| formula | system | functional | remark | result |
|---|---|---|---|---|
| H-terminated InN(0001) | reaction Al(CH3)3(g) + H* → Al(CH3)2* + CH4(g) (exchange with a surface group; the molecule's C atom bonds to the surface group's H atom, and the rest of the molecule stays on the surface) at a surface In atom, three out of four top-layer atoms carry H, 1.30 nm² simulation cell | rev-vdW-DF2//r²SCAN+rVV10 | not checked against measurements; a carrier lies partly on the slab's underside; the product isn't quite the equation's | ΔE_rxn from the separated reactants to the adsorbed products, prior to desorption -1.67 eV |
| amorphous In-Ga-O with In:Ga = 1:1 | O atom (neighbours Ga at 1.83 Å (which has 4 O), Ga at 1.86 Å (5 O), Ga at 2.05 Å (5 O); H at 2.28 Å; 2.28 Å from the defect) at interstitial H (charge -1; as H on metal; nearest metals Ga at 1.5 Å, Ga at 1.7 Å, Ga at 2.9 Å, In at 3.0 Å and In at 3.3 Å) | r2SCAN | such values missed their lab check; a learned potential made the glass; usually not the lowest form at this charge | ¹⁷O quadrupolar coupling constant C_Q 5.87 MHz; ηQ 0.49 |